Computed values

Calculations on a neutral Al vacancy in wurtzite AlN [P63mc] (36-atom cell, Al-rich) with SevenNet-l3i5+D3(BJ) (machine-learned potential) yield a formation energy of 10.2 eV.
Calculations on a neutral Pt vacancy defect in PdPtSi [F-43m] (24-site supercell, all Δμ = 0 relative to the elemental phases) with PW91 (remark: doubtful: it includes the strain energy of another functional's geometry) yield a formation energy of 1.9 eV.
With SevenNet-0 (machine-learned potential), we obtain for a neutral Y vacancy defect (site 2 of 2) in NbTaY2O8 [C2] (24-site supercell, all Δμ = 0 relative to the elemental phases) a formation energy of 14.2 eV.
Calculations on a neutral Mo vacancy defect (site 1 of 4) in Mo5W3 [Pmmm] (32-atom host supercell, W-rich regime) with DFT-PBE (remark: doubtful) yield a formation energy of 2.9 eV.
With DFT-PBE, we obtain for a neutral Si vacancy (site 6 of 6) in SiGe [Cm] (36-atom cell, Ge-rich) (remark: doubtful: it includes the strain energy of another functional's geometry) a formation energy of 1.9 eV.
Calculations on a neutral Pd vacancy defect in PdCs2Cl4 [P4/mmm] (28-site supercell, all Δμ = 0 relative to the elemental phases) with PET-OMat-S (machine-learned potential) yield a formation energy of 3.3 eV.
Calculations on a neutral O interstitial in ZrO2 [Pca21] (24-atom cell, Zr-rich) with DFT-PBEsol yield a formation energy of 6.8 eV.
Calculations on a neutral Zn-on-Mg antisite defect in ZnMgO2 [P3m1] (36-site supercell, all Δμ = 0 relative to the elemental phases) with DFT-PBEsol yield a formation energy of 2.4 eV.
With DFT (LDA), we obtain for a neutral W-on-Ta antisite in TaWN2 [Imm2] (32-atom cell, from the pure elements) (remark: doubtful: it includes the strain energy of another functional's geometry) a formation energy of 2.5 eV.
With DFT-PBEsol, we obtain for a neutral Mo vacancy defect (site 1 of 2) in Mo3W2 [C2/m] (25-atom host supercell, W-rich regime) a formation energy of 3.2 eV.
With DFT-PBEsol, we obtain for a neutral Sb vacancy defect in SbTe2I [Pmma] (32-site supercell, all Δμ = 0 relative to the elemental phases) (remark: doubtful) a formation energy of 0.8 eV.
Calculations on a neutral Sb-on-As antisite in In4Sb3As [P-43m] (32-atom cell, from the pure elements) with PBE+D3(BJ) (remark: doubtful: it includes the strain energy of another functional's geometry) yield a formation energy of 0.2 eV.
With DFT-PBEsol, we obtain for a neutral O vacancy in RuO2 [P42/mnm] (24-atom cell, Ru-rich) a formation energy of 2.2 eV.
Calculations on a neutral Li interstitial in Ba2ZrNbO6 [P4/mmm] (30-atom cell, from the pure elements) with MACE-MPA-0 (machine-learned potential) yield a formation energy of 1.8 eV.
With DFT-PBE, we obtain for a neutral Ag-on-Al antisite defect in AlAgTe2 [R-3m] (52-site supercell, all Δμ = 0 relative to the elemental phases) a formation energy of 0.8 eV.
With PET-MAD-S 1.6 (machine-learned potential), we obtain for neutral B in an interstitial position in Ti3ZrSi4 [Pm] (32-site supercell, all Δμ = 0 relative to the elemental phases) a formation energy of 0.9 eV.
With rev-vdW-DF2, we obtain for a neutral Br self-interstitial in FeBr3 [R-3] (32-atom host supercell, Br-rich regime) a formation energy of 0.9 eV.
With r2SCAN+D3(BJ)-ATM, we obtain for a neutral Al vacancy defect (site 2 of 3) in GaAl3O6 [Cm] (30-site supercell, all Δμ = 0 relative to the elemental phases) (remark: doubtful: it includes the strain energy of another functional's geometry) a formation energy of 12.8 eV.
With DFT (r2SCAN), we obtain for a neutral O vacancy defect (next to 1 Ti) in TiZrBa2O6 [Cm] (30-site supercell, all Δμ = 0 relative to the elemental phases) (remark: doubtful: it includes the strain energy of another functional's geometry) a formation energy of 6.0 eV.
Calculations on a neutral Ga vacancy defect (site 2 of 2) in Al2Ga2InAs5 [Cm] (30-site supercell, all Δμ = 0 relative to the elemental phases) with DFT-PBEsol (remark: doubtful) yield a formation energy of 3.2 eV.
Calculations on a neutral Hf vacancy defect (site 2 of 2) in ZrHf3O8 [Amm2] (24-site supercell, all Δμ = 0 relative to the elemental phases) with SevenNet-l3i5 (machine-learned potential) yield a formation energy of 16.4 eV.
With rev-vdW-DF2, we obtain for a neutral Ru vacancy defect in orthorhombic RuB2 (24-atom host supercell, B-rich regime) (remark: doubtful: it includes the strain energy of another functional's geometry) a formation energy of 3.1 eV.
Calculations on a neutral P-on-Al antisite defect (next to 3 P and 1 Sb) in Al2PSb [R3m] (28-site supercell, all Δμ = 0 relative to the elemental phases) with r2SCAN+D4 yield a formation energy of 2.8 eV.
Calculations on a neutral Li vacancy in LiNbF6 [R-3] (32-atom cell, from the pure elements) with DFT-PBE (remark: doubtful: it includes the strain energy of another functional's geometry) yield a formation energy of 7.9 eV.